First-principles data

## Cs8P2S in Immm
r2SCAN+rVV10 results
hole effective mass along b: 0.82 m_e
m*_h,a: 1.6 m_e
hole effective mass along the c axis: 6.1 m_e

## Mg2ScNpN4 in P2/m
DFT-r2SCAN results
modulus of the Np atomic spin moment with SO coupling: 1.70 μB
spin contribution to the total magnetic moment with SOC: 1.91 μB per formula unit

## La3CBi in Pnma
r2SCAN+rVV10 results
ρλ along the worst axis: 166 ×10⁻¹⁶ Ω m²

## SrCaLaSbO6 in P-1
DFT-r2SCAN results
mean Bader effective charge Q_B of Sr: 1.61 e
mean Bader effective charge Q_B of Ca: 1.61 e
mean Bader effective charge Q_B of La: 2.12 e
mean Bader effective charge Q_B of Sb: 3.03 e
mean Bader effective charge Q_B of O: -1.39 e

## La2Ni2Sn in C2/c
DFT-r2SCAN results
Sn 5s PDOS per atom integrated over occupied states: 1.3
occupied Sn 5s band centre relative to E_F: -7.76 eV
Sn 5p PDOS per atom integrated over occupied states: 2.9
occupied Sn 5p band centre relative to E_F: -2.50 eV

## TmIrSn in P-62m
DFT-r2SCAN results
remark: metallic, and in good metals electrons carry most of the heat
electronic part of the thermal conductivity at 300 K derived from the electrical resistivity via the W–F law: 16 W/(m K)
K/G: 2.79
v_l: 3.92 km s⁻¹
transverse wave speed c_T: 1.93 km s⁻¹
average elastic wave velocity v_m: 2.16 km s⁻¹
Debye temperature θ_D: 236 K
κ_L,min: 0.58 W/(m K)

## SrCa6Ir in C2/c
DFT-r2SCAN results
stiffness coefficient c46: 1.1 GPa

## Ba3Pd4Zn2In2 in P-3m1
DFT-r2SCAN results
g(E_F): 0.36 per eV per atom

## BaCo4B4 in P42/n
DFT-r2SCAN results
mean Bader effective charge Q_B of Ba: 1.19 e
mean Bader effective charge Q_B of Co: 0.08 e
mean Bader effective charge Q_B of B: -0.38 e

## Ho(CO3)(OH) in P212121
DFT-r2SCAN results
m*_h,a: 1.4 m_e
hole effective mass along b: 5.7 m_e
hole effective mass along the c axis: 15 m_e

## Ba4ScPu3O12 in C2/m
r2SCAN+U results
principal component of the electric field gradient at the scandium site: 2.75 ×10²¹ V/m²
electric field gradient asymmetry η at the scandium nucleus: 0.02
absolute value of the nuclear quadrupole coupling constant of scandium: 14.6 MHz
highest zero-field quadrupole resonance frequency of the Sc nuclei: 3.14 MHz

## C9H11Cl3N6Pt in P21/m
r2SCAN+rVV10 shifted to the HSE06 gap results
long-wavelength refractive index: 1.83
clamped-ion dielectric permittivity ε(∞): 3.35
index of refraction at 589 nm: 1.87
zero-frequency electronic birefringence Δn(0): 0.121
double refraction for 589 nm light: 0.131
reciprocal dispersive power: 25

## CsFePuS3 in P21/m
r2SCAN+rVV10 results
nearest-neighbour bond length d(Fe–S): 2.29 Å
nearest-neighbour bond length d(Pu–S): 2.75 Å
nearest-neighbour bond length d(Cs–S): 3.49 Å

## NaSnSbTe3 in P3m1, 119Sn nuclear gamma resonance (NGR) spectrum
r2SCAN+rVV10 results
isomer shift (IS) at the Sn site relative to CaSnO3 or SnO2: 3.49 mm/s
Sn quadrupole splitting: 0.12 mm/s
principal component of the electric field gradient at the tin site: -1.49 ×10²¹ V/m²
electric field gradient asymmetry η at the tin nucleus: 0.00

## Sc2TiB6 in P6/mmm
DFT-r2SCAN results
Sc 3d PDOS per atom integrated over occupied states: 1.9
occupied Sc 3d band centre relative to E_F: -2.82 eV
Ti 3d PDOS per atom integrated over occupied states: 2.7
occupied Ti 3d band centre relative to E_F: -2.25 eV
B 2p PDOS per atom integrated over occupied states: 2.6
occupied B 2p band centre relative to E_F: -3.95 eV

## Y2Cu in Pnma
DFT-r2SCAN results
stiffness coefficient c44: 36.4 GPa
stiffness coefficient c55: 8.4 GPa
stiffness coefficient c66: 36.6 GPa